Calculated properties

We ran r²SCAN+rVV10 on a Mg$_7$Ba$_2$(10$\bar{1}$0) slab in R$\bar{3}$m, #166 and found that its specific surface energy is 0.68 J/m².

When a 1T-ZrSe$_2$(0001) slab in P$\bar{3}$m1, #164 is calculated with r²SCAN+rVV10, the specific surface energy is 0.16 J/m².

When the (213) surface of Be2SnSiAs4 in I-4 is calculated with r²SCAN+rVV10 (remark: may be polar), the specific surface energy is 1.14 J/m².

We ran r2SCAN on a PdSi$_{26}$C$_{27}$(111) slab in F$\bar{4}$3m, #216 and found that its specific surface energy is 3.42 J/m².

When a VCrO$_3$(10$\bar{1}$4) slab in R3c, #161 is calculated with r²SCAN+U+rVV10, the specific surface energy is 1.94 J/m².

We ran r²SCAN+rVV10 on a Si$_3$As$_4$(100) slab in P$\bar{4}$3m, #215 and found that its specific surface energy is 0.80 J/m².

We ran r²SCAN+rVV10 on a GeC$_6$As$_2$H$_{18}$Cl$_4$(10$\bar{1}$) slab in P2$_1$/c, #14 and found that its specific surface energy is 0.13 J/m².

When a ZnCu$_2$GeSe$_4$(100) slab in I$\bar{4}$, #82 is calculated with r²SCAN+rVV10, the specific surface energy is 0.79 J/m².

We ran r2SCAN on the (01-18) surface of Fe6AlGe in R-3m and found that its specific surface energy is 1.90 J/m².

We ran r2SCAN on a W$_2$CuSmO$_8$(11$\bar{2}$) slab in P$\bar{1}$, #2 and found that its specific surface energy is 0.68 J/m².

When a PtMg$_2$Sm(001) slab in Cmcm, #63 is calculated with r2SCAN, the specific surface energy is 0.97 J/m².

We ran r2SCAN on a BaP$_2$(10$\bar{2}$) slab in P2$_1$/c, #14 and found that its specific surface energy is 0.61 J/m².

We ran r2SCAN on a Cd$_2$BaO$_3$(100) slab in Pmmn, #59 and found that its specific surface energy is 0.71 J/m².

We ran r2SCAN on the (321) surface of CrGa4 in Im-3m (no spin) and found that its specific surface energy is 1.61 J/m².

When the (010) surface of orthorhombic SrPbO3 in Pnma is calculated with r2SCAN, the specific surface energy is 1.00 J/m².

When a L12 Rh$_3$Sc(110) slab is calculated with r2SCAN, the specific surface energy is 2.23 J/m².

We ran r²SCAN+rVV10 on a Si$_{23}$CSe$_{48}$(010) slab in C2, #5 and found that its specific surface energy is 0.13 J/m².

We ran r²SCAN+rVV10 on the (100) surface of SrInBi2 in P4/mmm (remark: perhaps lowered by a distortion) and found that its specific surface energy is 0.56 J/m².

We ran r2SCAN on the (110) surface of Ag2CdGeTe4 in I-4 and found that its specific surface energy is 0.38 J/m².

We ran r2SCAN on the (310) surface of Ca3Os4Ge4 in I-43m (remark: perhaps lowered by a distortion) and found that its specific surface energy is 1.58 J/m².

We ran r²SCAN+rVV10 on the (100) surface of N6S5 in C2/c and found that its specific surface energy is 0.16 J/m².

When an In$_2$PbNa$_2$O$_6$(131) slab in C2/m, #12 is calculated with r2SCAN, the specific surface energy is 0.73 J/m².

We ran r2SCAN on the (012) surface of Na2TeO3 in P21/c and found that its specific surface energy is 0.30 J/m².

When a Rh$_2$Sr$_3$Sb$_3$(010) slab in Cmcm, #63 is calculated with r²SCAN+rVV10, the specific surface energy is 0.60 J/m².